tetragonal CuAlSe<sub>2</sub>(101) on cubic CdSe(110)
functional: r²SCAN+rVV10
work of separation: 0.668 J/m²
shortest distance across: 2.36 Å
interface dipole: 0.303 eV

ML HfS<sub>2</sub> in contact with Ru(0001)
functional: r²SCAN+rVV10 with HSE06 band edges
remark: this method failed a lab check: a barrier's change between two contacts, against spectra
electron barrier: 0.332 eV
hole barrier: 1.72 eV

Pm-3m PbTiO3(110) on P21/m In6S7(100)
functional: r²SCAN+rVV10
work of separation: 0.965 J/m²
shortest distance across: 2.08 Å
interface dipole: 0.256 eV

Ti on Cd<sub>2</sub>SeTe(110)
functional: r2SCAN
interface energy: -0.138 J/m²